Calculated properties

Compound & Space group & Method & Remark & Decomposition energy for loss of solid SiO2 [eV per formula unit of SiO₂] \\
\hline
trigonal O4 Ra2 Si1 & P-3m1, #164 & DFT (r2SCAN) & the crystal is unstable & 1.03 \\